Formula & Space group & System & Method & Remark & Result \\
\hline
TiTaN2 & I41/amd & interstitial Ag, an ordered alloy & optB86b-vdW on r2SCAN geometries & not checked against measurements; it pushes an atom of N off its site & solution energy (against bulk Ag) 11.12 eV \\
Al3Ni2 & #164 & sodium substitutional on aluminum, lowest of the nonequivalent sites, elemental-reference or zero-vacancy-energy bounds for the rich limits, equilibrium with other compounds disregarded & optB86b-vdW on r2SCAN geometries & not checked against measurements & solution energy (Ni-rich, Na from bulk Na) 1.86 eV; solution energy (Al-rich, Na from bulk Na) 2.89 eV \\